First-principles data

With r2SCAN meta-GGA, we obtain for the (110) surface of RuPdAs (F-43m) (6.1 Å film) a surface energy of 1.48 J/m2. Calculations on a Sb-on-Te substitution in Sr2OTe (Cmcm, no. 63) (1-in-8 replacement) with r2SCAN meta-GGA yield a lattice constant a of 4.219 Å, a lattice constant b of 14.98 Å, a lattice constant c of 7.255 Å, a mean distance from the doped site to its 17 nearest neighbours of 3.851 Å and a change in volume per atom of 0.526 %. With r2SCAN meta-GGA, we obtain for the (001) facet of ScAu3 (Pmmn, no. 59) (14.9 Å thick film) a work function of 4.43 eV. Calculations on Se substituting for Br (next to 5 Cs and 1 Rb) in Cs3RbBr4 (Cmmm) (1 in 16) with vdW-DF2 yield a net spin moment of the cell of 1.005 μB. Calculations on Ta2RuCo2Ni3 (Amm2, no. 38) with SevenNet-l3i5 (machine-learned potential) yield a volume of 12.8 Å³/atom. Calculations on neutral H at an interstitial site in NbCuAl (I4mm, no. 107) (27-atom host supercell, chemical potentials taken from the elemental phases) with r2SCAN+SOC yield a defect formation energy of 0.03 eV. Calculations on a neutral missing Mn atom (site 1 of 2) in Mn3FeNi12 (Cmmm, no. 65) (supercell size: 32 atoms) with HSE06 hybrid DFT yield a density of states within about 0.4 eV of the Fermi level of 0.343 states/eV per atom, a spin polarisation near the Fermi level of -41.48 %, a net spin moment of the cell of 41.6 μB and a largest spin moment on one atom of 3.947 μB. With r2SCAN meta-GGA, we obtain for Mg2LaPd2 (I4/mmm, no. 139) a volume of 21.5 Å³/atom. Calculations on Zr3Mn3Ir3Si2Ge (Imm2, no. 44) with r2SCAN meta-GGA yield a hole mass (harmonic mean over directions) of 0.365 m_e and an energy of mixing from ZrMnIrGe and ZrMnIrSi in the F-43m structure of -0.597 meV/atom. Calculations on the (110) facet of MnPtCuAl (F-43m, no. 216) (8.5 Å thick film) with r2SCAN meta-GGA yield a density of states within about 0.2 eV of the Fermi level of 0.413 states/eV per atom, a spin polarisation near the Fermi level of -5.55 % and a largest spin moment on one atom of 4.304 μB. With r2SCAN meta-GGA, we obtain for a neutral missing Ni atom (next to 4 Fe and 8 Ni) in FeNi6Zn (P4/mmm, no. 123) (32-atom host supercell, chemical potentials taken from the elemental phases) (remark: doubtful: it includes the strain energy of another functional's geometry) a defect formation energy of 1.77 eV. With DFT (PBEsol), we obtain for a W-on-Hf substitution in dihafnium sulfide (P-3m1, no. 164) (1-in-18 replacement) a density of states within about 0.4 eV of the Fermi level of 0.411 states/eV per atom. With HSE06 hybrid DFT, we obtain for a neutral missing La atom in LaYPd2 (P4/mmm, no. 123) (32-atom host supercell, chemical potentials taken from the elemental phases) (remark: doubtful: it includes the strain energy of another functional's geometry) a defect formation energy of 1.04 eV. With mBEEF, we obtain for neutral S on the Sn site (next to 4 S and 2 Se) in Sn4S3Se4Te (Pm, no. 6) (supercell size: 24 atoms) a calculated gap between filled and empty levels of 0.068 eV. Calculations on a nanosheet of PdV2S2Se4 (C2/m, no. 12) (thickness of 2 layers) with r2SCAN+rVV10 yield a density of states within about 0.2 eV of the Fermi level of 0.238 states/eV per atom. Calculations on V5Cr4Zn (P4/mmm) with EV93 yield a calculated band gap of 0.00 eV. With HSE06+D3(BJ), we obtain for a neutral Se vacancy (site 8 of 8) in Ta3WSe8 (Cm) (36-atom cell, from the pure elements) (remark: doubtful: it includes the strain energy of another functional's geometry) a defect formation energy of 2.90 eV. Calculations on SbAsP6 (Pm, no. 6) with HSE06+D3(BJ) (remark: doubtful: it includes the strain energy of another functional's geometry) yield an energy of mixing from AsP3 and SbP3 in the R3m structure of 6.539 meV/atom. With MACE-MPA-0 (machine-learned potential), we obtain for TiSi3O8 (Immm, no. 71) a shear modulus (Hill average) of 174.2 GPa, a Young's modulus (Hill average) of 426.2 GPa, an energy of mixing from TiO2 and SiO2 in the P42/mnm structure of 44.88 meV/atom, a Poisson's ratio (Hill average) of 0.223, a longitudinal speed of sound in a polycrystal of 10.86 km/s and a transverse speed of sound in a polycrystal of 6.485 km/s. Calculations on the (11-20) facet of Sc4Ag2ZnGa (R-3m, no. 166) (9.5 Å thick film) with DFT (PBEsol) yield a density of states within about 0.2 eV of the Fermi level of 1.087 states/eV per atom. Calculations on Pd5Ni (C2/m, no. 12) with DFT (PBEsol) yield a volume of 14.0 Å³/atom. Calculations on the (11-20) facet of ScInS2 (R-3m, no. 166) (5.5 Å thick film) with HSE06 hybrid DFT yield an ionization energy of 4.62 eV. Calculations on Sc3AgIn2 (P-3m1) with DFT-LDA yield a density of states within about 0.4 eV of the Fermi level of 0.861 states/eV per atom. With r2SCAN meta-GGA, we obtain for the (001) facet of ReCr2O6 (P42/mnm, no. 136) (9.0 Å thick film) a work function of 3.82 eV.